First-principles data

Formula & Symmetry & Case & Theory & Remark & Result \\
\hline
Zr3SnTe8 & P63mc & neutral Te vacancy (site 4 of 4), 24-atom cell, from the pure elements & HSE06 & doubtful: it includes the strain energy of another functional's geometry & defect formation energy 1.3 eV \\
monoclinic Ta2CrS6 & C2/m, No. 12 & neutral sulfur monovacancy (next to 1 Cr and 2 Ta), 36-atom supercell & HSE06 & - & density of states within about 0.4 eV of the Fermi level 0.106 states/eV per atom; spin polarisation near the Fermi level -74.97 %; net spin moment of the cell 8.002 μB; largest spin moment on one atom 2.871 μB \\
cubic BaCuSi & P2_13, No. 198 & (001) facet, 6.5 Å thick film & r2SCAN & - & density of states within about 0.2 eV of the Fermi level 0.521 states/eV per atom \\
orthorhombic Ba2CdSb2 & Cmc2_1, No. 36 & neutral barium monovacancy (7-fold site), 30-atom supercell & r2SCAN & - & mean outward shift of the defect site's first shell of neighbours -0.084 Å; largest shift of a host atom 0.535 Å \\